When ScTaCl₈ in #3 is calculated with PBE+D3(BJ), the mean distance from the Sc site to its 6 nearest neighbours is 2.535 Å.

When Sn₂Sc₂Se₅ in #8 is calculated with r2SCAN, the mean distance from the Sc site to its 6 nearest neighbours is 2.785 Å.